Simulation summary

Ga on Li's site in ferroelectric LiNbO3 in R3c was studied in DD-RSH-CAM (remark: a further charge may be stable), where its maximum stable charge state equals 2 e and its lowest stable defect charge state equals 0.00 e. Within r2SCAN with HSE06 band edges, Mg at the Al position in AlN (remark: a further charge may be stable; this method missed its lab check) is found to have a maximum stable charge state of 0.00 e and a lowest stable defect charge state of -1 e. Ga at the Sb position in orthorhombic Sb2Se3 in Pnma (on the 4c site with 5 Se neighbours at a mean 2.84 Å) was studied in r2SCAN+rVV10 with HSE06 band edges (remark: a further charge may be stable; a charge may not be stable), where its maximum stable charge state equals 0.00 e. Na at an interstitial site in 4H-SiC was studied in DD-RSH-CAM (remark: a lower state may be missing; this method missed its lab check), where its maximum stable charge state equals 1 e and its lowest stable defect charge state equals 0.00 e. Cr on Si's site in zinc-blende GeSi in F-43m was studied in r2SCAN with HSE06 band edges (remark: a further charge may be stable; this method missed its lab check), where its maximum stable charge state equals 0.00 e and its lowest stable defect charge state equals -1 e. Within DD-RSH-CAM, As at the Te position in α-GeTe (remark: this method missed its lab check) is found to have a maximum stable charge state of 0.00 e and a lowest stable defect charge state of -1 e. A substitutional Pd dopant in Si was studied in DD-RSH-CAM (remark: a further charge may be stable), where its maximum stable charge state equals 0.00 e and its lowest stable defect charge state equals -1 e. Within r2SCAN with HSE06 band edges, As at the Zn position in ZnSe (remark: a charge may not be stable) is found to have a maximum stable charge state of 2 e. Ru at an interstitial site in zincblende AlP in F-43m was studied in r2SCAN with HSE06 band edges (remark: a lower state may be missing; a further charge may be stable), where its maximum stable charge state equals 2 e. Gd at the Li position in LiNbO3-type LiTaO3 was studied in DD-RSH-CAM (remark: a further charge may be stable), where its maximum stable charge state equals 2 e and its lowest stable defect charge state equals 0.00 e. Au at the Ga position in CuAu-ordered GaAlAs2 (an ordered alloy) was studied in DD-RSH-CAM, where its maximum stable charge state equals 1 e and its lowest stable defect charge state equals -2 e. Within hybrid DFT (HSE06), Zn on In's site in zinc-blende InSb in F-43m (remark: this method missed its lab check) is found to have a maximum stable charge state of 0.00 e and a lowest stable defect charge state of -1 e. Within r2SCAN with HSE06 band edges, Pt at an interstitial site in tetragonal rutile SnO2 (remark: a further charge may be stable; a lower state may be missing) is found to have a maximum stable charge state of 4 e and a lowest stable defect charge state of 0.00 e. Cu at an interstitial site in WO3 in P21/c was studied in r2SCAN with HSE06 band edges (remark: a further charge may be stable; a lower state may be missing), where its maximum stable charge state equals 3 e and its lowest stable defect charge state equals 0.00 e. Al at the Mo position in 2H-MoS2 in P63/mmc was studied in r2SCAN+rVV10 with HSE06 band edges (remark: this method missed its lab check), where its maximum stable charge state equals 0.00 e. Hf at the In position in In3AlAs4 in P-43m (an ordered alloy) was studied in r2SCAN+rVV10 with HSE06 band edges (remark: this method missed its lab check), where its maximum stable charge state equals 1 e and its lowest stable defect charge state equals 0.00 e. Within DD-RSH-CAM, K at the W position in tungstenite (WS2) in P63/mmc is found to have a maximum stable charge state of 0.00 e. Within r2SCAN with HSE06 band edges, Al at the Zn position in inverse spinel Zn2SnO4 in P4122 (on the 4a site with 6 O neighbours at a mean 2.13 Å) (remark: a further charge may be stable; this method missed its lab check) is found to have a maximum stable charge state of 1 e and a lowest stable defect charge state of 0.00 e. Sn at the Pb position in galena (PbS) in Fm-3m was studied in DD-RSH-CAM (remark: a charge may not be stable; this method missed its lab check), where its maximum stable charge state equals 2 e and its lowest stable defect charge state equals 0.00 e. Sn at the Al position in AlAs was studied in hybrid DFT (HSE06) (remark: a further charge may be stable; this method missed its lab check), where its maximum stable charge state equals 1 e and its lowest stable defect charge state equals 0.00 e. Within DD-RSH-CAM, Ti at an interstitial site in t-HfO2 (remark: a lower state may be missing; a further charge may be stable; this method missed its lab check) is found to have a maximum stable charge state of 4 e and a lowest stable defect charge state of 0.00 e. Within r2SCAN with HSE06 band edges, Br on N's site in α-Si3N4 in P31c (on the 6c site with 3 Si neighbours at a mean 1.73 Å) is found to have a maximum stable charge state of 2 e. free-standing 2H-MoTe2 monolayer with Al at the Te site was studied in dielectric-dependent range-separated hybrid r2SCAN, where its highest stable charge state equals 1 e and its lowest thermodynamically stable charge state equals -1 e. Na at an interstitial site in rhombohedral Sb2Te3 in R-3m was studied in r2SCAN+rVV10 with HSE06 band edges (remark: a lower state may be missing; this method missed its lab check), where its maximum stable charge state equals 1 e and its lowest stable defect charge state equals 0.00 e.